Calculated properties

A Zn atom (bonded to 2 C, and to 2 Si and 2 Ti of the surface) of intact adsorbed ZnMe2 on clean C54-TiSi2(001) (coverage 0.64 per nm²) was studied in RPBE ΔSCF on r²SCAN+rVV10 geometries (remark: not checked against measurements; the thin slab distorts; the surface is metastable, as it has a lower form), where its core-level Zn 2p3/2 binding-energy shift (relative to Zn bonded to 2 C in gaseous ZnMe2, after adding the adsorbate-free surface's work function) equals -3.35 eV. Within rev-vdW-DF2, a single zirconium solute atom on a substitutional site 2.1 Å below the (111) surface of copper is found to have a vertical position of Zr above the clean surface's outermost atoms of -1.79 Å, a Zr off-centering distance of 0.26 Å, a shortest Zr–Cu distance of 2.61 Å, a Bader charge of the zirconium atom of 1.38 e and a maximum host-atom displacement Δr_max of 0.35 Å. Within r²SCAN+rVV10, an O atom (bonded to H and C; donating an H bond to N) of intact adsorbed hexafluoroacetylacetone (enol) on clean GaN(10-10) slab (coverage 1.01 per nm²) (remark: at best metastable, as a reacted form is lower) is found to have a length of the O–H bond of 1.05 Å, a length of the O–C bond of 1.37 Å, a donated H-bond length (H···N) of 1.52 Å and a height z (z = 0 at the top heavy atom of the adsorbate-free surface) of 1.9 Å. A Ga atom (bonded to 4 O; 3.40 Å from the defect) (the lower in shift of 2 such) at an O vacancy (charge +2; the missing O was bonded to 1 In, 1 Ga and 1 Zn; nearest metals Ga at 1.9 Å, Zn at 2.1 Å, In at 3.0 Å, In at 3.1 Å and In at 3.4 Å) in amorphous mixed oxide of indium, gallium and zinc in the atomic proportions 1:2:1 was studied in r²SCAN (remark: not checked against measurements; a learned potential made the glass; the structure isn't a minimum in HSE06; includes a lasting rearrangement of the glass; without the cell's charged background, about 0.2 eV higher per unit of positive charge; with the core hole its sign may differ), where its Ga 1s XPS binding energy shift (initial-state approximation) referenced to the mean of all Ga sites in the defect-free film equals 0.43 eV and its initial-state Ga 1s core-level shift (CLS) from the same atom's binding energy in the pristine structure equals -0.18 eV. A Br interstitial (Br_i) in titanium trialuminide [#139] (most stable site, Br takes a site of Al and pushes that atom out, Br next to 6 Al and 3 Ti, host Al displaced off the lattice sites) was studied in r²SCAN, where its energy quantum of the softest of the three localised bromine vibrations with the host held fixed equals 14 meV, its second-lowest of the three local vibrational mode energies of Br (host atoms fixed) equals 16 meV and its highest of the three localised-mode energies of bromine (frozen host) equals 22 meV. B on Ga's site next to a vacancy of Ga in zinc-blende GaAs [F-43m] (charge -1, spin 1, about Cs symmetry, nucleus: B with 4 As at 2.12 to 2.16 Å, part of the defect, 2.12 Å from the atom with the most spin) was studied in r²SCAN on HSE06 geometries, where its boron-11 quadrupole coupling constant (QCC) equals -0.34 MHz and its Voronoi spin population of the atom equals 0.009 electrons. the F_O defect in a-Ga-Zn-O (Ga/Zn = 1/1) (at an O site originally bonded to Ga at 1.89 Å, Zn at 1.94 Å, Zn at 1.97 Å, Zn at 2.05 Å) was studied in HSE06 (relaxed in HSE06) (remark: a learned potential made the glass; not checked against measurements; one site in one model; includes a lasting rearrangement of the glass), where its Fermi level, counted upwards from the conduction band minimum, at which the ion takes two electrons and parts into a neutral O vacancy and a distant ion (charge +1) equals -0.12 eV. the reaction Al(C2H5)Cl* → Al(C2H5)* + Cl* on Al-terminated D023-ZrAl3(110) was studied in harmonic transition-state theory on optB88-vdW//rev-vdW-DF2 (remark: the same calculation in rev-vdW-DF2 missed its lab check on barriers), where its log10 of the forward rate constant in s⁻¹ at 200 °C equals 11.3, its log10 of the forward rate constant in s⁻¹ at 300 °C equals 11.6, its log10 of the forward rate constant in s⁻¹ at 400 °C equals 11.7 and its log₁₀(k_−1/s⁻¹), reverse step, per site with θ = 1 for each reacting adsorbate, T = 300 °C equals 11.5. the reaction Rh(C2H4)2(acac)* → Rh(C2H4)(acac)* + C2H4* on Rh(111) precovered with 15.9 Zn per nm² (1.57 nm² cell, acac: acetylacetonate) was studied in rev-vdW-DF2 (remark: this method missed its lab check on clean surfaces' barriers), where its Ea from the adsorbed reactant equals 0.70 eV and its apparent activation energy relative to the gas-phase reactant equals -0.10 eV. Within rev-vdW-DF2//r²SCAN+rVV10, the reaction O(g) → O(surface) on initially bare 4H-SiC(11-20), after adsorbing 14.9 O per nm² (1.07 nm² cell) (remark: r2SCAN+rVV10 missed its lab check on metals; a lower structure may exist; a rebuilt layer, which a real surface needn't reach) is found to have an integral reaction energy at this coverage, averaged from zero coverage of -6.93 eV. diffusion of H_i along the (111) twin interface in NiSi (MnP type) was studied in PBEsol (remark: not checked against measurements), where its segregation energy relative to the same defect in bulk NiSi (negative = favourable) equals -0.78 eV. An In atom (bonded to 6 O; 3.41 Å from the defect) at interstitial H (charge -1; as a hydroxyl; nearest metals In at 2.6 Å, In at 2.6 Å, In at 2.7 Å, In at 2.7 Å and In at 3.1 Å) in amorphous oxide of In and Ga in the atomic ratio 3:1 was studied in LAK on r²SCAN geometries (remark: such values missed their lab check, which had only other elements; a learned potential made the glass; metals trap two of the electrons, and in HSE06 such forms are almost never as stable as charge +1; includes a lasting rearrangement of the glass), where its quadrupole coupling constant C_Q of ¹¹⁵In equals 158 MHz. The etch step (*O)3Si(OH) + H2O(g) → (*O)2Si(OH)2 + *OH (H2O breaking the Si-O back bond, with a neighbouring group of the surface as the proton's relay) on α-cristobalite SiO2(101) with 4.9 NH2 per nm² (1.63 nm² cell) was studied in HSE06-D3(BJ)//r²SCAN+rVV10 with a CCSD(T) cluster correction (remark: r2SCAN+rVV10 missed its lab check on barriers; a higher saddle may lie on the way; the surface is metastable, as it has a lower form), where its activation energy from the adsorbed state equals 1.92 eV, its ETS (relative to separated reactants) equals 1.42 eV and its reverse activation barrier equals 1.32 eV. Within RPBE//rev-vdW-DF2, the reaction RuCl* + H* → Ru* + HCl* on Al/Ru-terminated RuAl(110) (remark: the path's real top is probably higher; probably too high; only an estimate, as no saddle converged) is found to have an activation energy relative to the separately adsorbed reactants of 2.34 eV. the gas-phase protolysis TaH3Cp2 + CH3OH → TaH3(CH3O)Cp + CpH was studied in ωB97M-V//ωB97X-D3(BJ) (remark: this method missed its lab check on activation energies), where its 298 K activation enthalpy for the singlet channel measured from the separated-reactant asymptote equals 138.8 kJ/mol. Within HSE06, hydrogen interstitial defect in a-Sn-Zn-O, Sn/Zn = 1/2 (154-atom sample no. 6, Fermi level at the conduction band minimum, against ½H2) (remark: a learned potential made the glass; not checked against measurements) is found to have an E_form (q = +1, most stable site) of -0.99 eV, a ΔEf(q = -1) at the lowest-energy site, with q = -1 limited to the hydride of 0.50 eV and an energy of formation at the most favourable site as a hydroxyl group with two neighbouring trapped electrons (charge -1) of 0.05 eV. Within r²SCAN+rVV10 with HSE06 band edges, a H interstitial (H_i) in paraguanajuatite (bismuth triselenide) (in the growth that favours it most, with chemical potentials relative to the elements of -0.71 eV for H) (remark: a lower state may be missing; not checked against measurements) is found to have a formation energy in the +1 charge state with the Fermi level at the valence band maximum of 0.71 eV, a formation energy in the -1 charge state with the Fermi level at the valence band maximum of 2.56 eV and a defect formation energy E^f for a mid-gap Fermi level of 1.12 eV. elemental ruthenium [#225] (in biaxial tension in (111), equal strains in the plane, free along its normal) was studied in r²SCAN (remark: run without spin, though a magnetic state lies lower at the highest stress; past the first instability in r2SCAN), where its stiffness of the softest long-wavelength acoustic mode at 4% biaxial strain equals 91.4 GPa, its stiffness of the softest long-wavelength acoustic mode at 8% biaxial strain equals 53.8 GPa and its stiffness of the softest long-wavelength acoustic mode at 12% biaxial strain equals 28.7 GPa. Within HSE06, near-interface C interstitial in nitrided SiO2/4H-SiC on the polar faces (5.6 Å into the amorphous SiO2 from interface 1, the Si face, (0001), of 4H-SiC against nitrided SiO2, bonded to 1 O + 1 Si at charge +2, bonded to 1 O + 2 Si at charge -1) (remark: one site in one model) is found to have a net magnetic moment (spin only) in charge state +2 of 0.00 μ_B, a nearest-neighbour distance of the C atom (C–O), q = +2 of 1.109 Å and a partial charge of the carbon atom from intrinsic atomic orbitals, charge state +2 of 0.35 e. An ordered monolayer of the sulfonic acid C4H10O3S (R-SO3H → RSO3* + H*, R = butyl, H* on a surface anion) on bare tetragonal SrTiO3(001), TiO2-ended (2.2 molecules per nm², 2 per cell) was studied in r²SCAN+rVV10 on rev-vdW-DF2 geometries (remark: this kind of calculation missed its lab check; such changes were mostly too negative), where its surface-dipole contribution to the work function change on coating (vacuum-level step, no band bending) equals -0.04 eV. Within PBEsol on HSE06 geometries, an O vacancy (charge 0; 0.1 Å into the amorphous HfO2 from the SiO2/HfO2 interface nearest the channel's upper face; nearest its centre are Si at 1.3 Å, O at 1.7 Å and Hf at 2.1 Å) in a stack of HfO2/SiO2/Si(001) (remark: atoms' shifts narrowly missed their lab check; one small model of the interface; includes a wider rearrangement of the stack; atoms move off their sites) is found to have an initial-state O 1s core-level shift (CLS) in binding energy due to the defect for a single atom at 2.8 Å from its centre (lower in value of 2 inequivalent sites there) of -0.39 eV, a defect-induced chemical shift of the oxygen 1s binding energy (initial state, one atom, higher-valued of 2 environments at 2.8 Å from the defect centre) of -0.13 eV, an initial-state O 1s core-level shift (CLS) in binding energy due to the defect for a single atom at 2.9 Å from its centre (lower in value of 2 inequivalent sites there) of 0.61 eV, a defect-induced chemical shift of the oxygen 1s binding energy (initial state, one atom, higher-valued of 2 environments at 2.9 Å from the defect centre) of 1.94 eV, an initial-state contribution to the defect-induced Hf 4f binding-energy shift of an atom 3.0 Å from the defect's center of 0.05 eV and an initial-state contribution to the defect-induced O 1s binding-energy shift of an atom 3.0 Å from the defect's center of 0.13 eV. An O atom (neighbours Zn at 1.94 Å (which has 3 O), Ga at 1.95 Å (4 O), Zn at 2.02 Å (4 O), Zn at 2.14 Å (5 O); 3.47 Å from the defect) at an O vacancy (charge +2; the missing O was bonded to 1 Ga and 3 Zn; nearest metals Zn at 2.3 Å, Zn at 2.4 Å, Zn at 2.7 Å, Ga at 3.0 Å and Ga at 3.5 Å) in amorphous oxide of Ga and Zn in the atomic ratio 1:2 was studied in r²SCAN with a full core hole (remark: such values missed their lab check; a learned potential made the glass), where its O K-edge absorption onset shift relative to the same atom without the defect equals -0.09 eV and its O K-edge XANES centroid shift (same atom, with defect minus without) equals -0.04 eV. Within PBE0-D3(BJ) on r²SCAN+rVV10 geometries, the reaction W-O + HF → W-F + H-O of one molecule with one W-O bond in amorphous-phase WO3 (mean over 3 typical bonds) (remark: the same calculation in r2SCAN+rVV10 missed its lab check on reaction energies; a learned potential made the glass; its cells are open ones, with large voids; the search is unsure in glasses with a metal; at some sites the attacked bond doesn't fully break) is found to have a reaction energy relative to the gas-phase molecule and the pristine glass (negative = exothermic) of 0.10 eV. Within HSE06 on r²SCAN geometries, a Zn atom (bonded to 4 O; 3.75 Å from the defect) at interstitial H (charge -1; as H on metal; nearest metals Zn at 1.6 Å, Zn at 1.7 Å, In at 3.3 Å, Zn at 3.5 Å and In at 3.6 Å) in amorphous oxide of In and Zn in the atomic ratio 1:1 (remark: such values missed their lab check; a learned potential made the glass; usually not the lowest form at this charge) is found to have a nuclear quadrupole coupling constant C_Q of ⁶⁷Zn of 18.0 MHz. Hf on Al's site in wurtzite AlN [P63mc] (charge 0, spin 1/2, about Cs symmetry, nucleus: N with 4 Al at 1.87 to 1.90 Å, 3.55 Å from the atom with the most spin) was studied in PBEsol on HSE06 geometries, where its a_iso(¹⁴N) equals 27.0 MHz, its axial part b of the ¹⁴N hyperfine interaction (A∥ = a_iso + 2b) equals 1.34 MHz, its ¹⁴N nuclear quadrupole coupling constant equals 0.08 MHz and its Voronoi spin population of the atom equals 0.043 electrons. Within RPBE on rescaled rev-vdW-DF2 geometries, H substituting for one Ir atom in the first layer of the Ir(100) surface (H sits at the side of the vacancy, whose formation is included) (remark: the same calculation in rev-vdW-DF2 missed its lab check on pure metals; the real surface reconstructs, unlike this one; metastable, as the impurity lies lower away from the site) is found to have a substitution energy of H for Ir, H from gaseous ½ H2, Ir returned to solid Ir of 0.87 eV and a ΔE_seg (this site minus the equivalent site at 3.8 Å depth) of -1.10 eV. Within harmonic transition-state theory on RPBE//rev-vdW-DF2, the reaction SiHCl3* → SiHCl2* + Cl* on Si-terminated tetragonal WSi2(112) precovered with 6.4 Br per nm² (1.24 nm² cell) (remark: the surface itself rearranges; the layer rearranges into a higher form than its reference, and a lower one may exist; the layer has a lower arrangement that the search missed; the barrier may be too high, as the path starts above the reactants' lowest state) is found to have a log₁₀(k_−1/s⁻¹), reverse step, per site with θ = 1 for each reacting adsorbate, T = 300 °C of -1.6. Within binary-encounter-Bethe (BEB) theory on G0W0 levels//ωB97X-D3(BJ), gaseous Pd(O2CH) (name: (formato)palladium) (remark: not checked against measurements) is found to have a maximum total electron-impact ionization cross section of 12.0 Å² and an electron energy at the ionization cross section maximum of 86 eV. Within r²SCAN+rVV10, a bilayer of GaSe-type Ga2SeTe (Te-Ga-Ga-Se from the bottom) on SnSe2 in AbC CbbC stacking (sites lettered from the bottom, anions in capitals, strained to a common lattice) (remark: not checked against measurements; rough, as the gap is nearly or fully closed) is found to have an energy relative to AbC AccA stacking of 85.01 meV per unit cell, an interlayer separation measured between the facing planes of atoms of 4.067 Å and a potential step ΔV (upper minus lower vacuum) of -128.4 mV. Within r²SCAN, a vacant O site next to a H interstitial (Va_O–H_i) in ordered Hf0.5Zr0.5O2 [#7] (on the O site with 1 Hf + 2 Zr neighbours at a mean 2.11 Å, net spin 1 μB at charge -2 and 0 μB at charge -3) (remark: one charge would lose its carrier to a band; such barriers missed their lab check, and real ones can be far lower) is found to have a classical thermal barrier for electron capture from the 1D configuration-coordinate model, starting charge state -2 of 0.31 eV. Within DD-PBE0, diffusion of the interstitial H along the Σ5 (210)[001] symmetric tilt grain boundary in diamond-cubic Si (charge 0) (remark: not checked against measurements; a filled level lies in the conduction band, so the defect's own charge may not be the cell's; its electronic state is unsure) is found to have an energy barrier to migration along [1-20] of 0.63 eV, a lowest-direction migration energy relative to bulk of -0.04 eV and a migration barrier in the easiest direction minus the bulk's, plus the segregation energy of -0.41 eV. Within PBEsol, HfO2:Sc,H (antipolar Pbca, Sc = 6.25% of cations, H = 3.12% of anions) (stress-free, one quasi-random Hf30Sc2O62H2 cell) (remark: not checked against measurements) is found to have a pseudocubic short-axis length of 4.988 Å, an intermediate pseudocubic lattice parameter of 5.049 Å and a pseudocubic long-axis length of 5.209 Å.